DFT results

crystal  system  theory  remark  result
silicon-doped GaSb (F-43m) with a dopant concentration of 5.5×10²⁰ atoms/cm³ (3.12% of the antimony replaced)  periodic array of neutral dopants, at the undoped r2SCAN+rVV10 lattice, no spin-orbit coupling  LAK on r²SCAN geometries  not checked against measurements  energy of the L valley above the CBM (undoped) 0.126 eV; dopant-induced change in the L-valley offset from the conduction band edge -0.005 eV; energy above the CBM of the electron valley 0.81 of the way from the zone center to X, without doping 0.455 eV; change from undoped to doped in the band-edge-referenced energy of the conduction valley 0.81 of the way from the zone centre to X -0.006 eV
GaAs (F-43m) with Sb on 3.12% of the As sites (6.9×10²⁰ cm⁻³)  periodic array of neutral dopants, at the undoped r2SCAN lattice, no spin-orbit coupling  LAK on r²SCAN geometries  not checked against measurements  energy of the L valley above the CBM (undoped) 0.269 eV; dopant-induced change in the L-valley offset from the conduction band edge -0.003 eV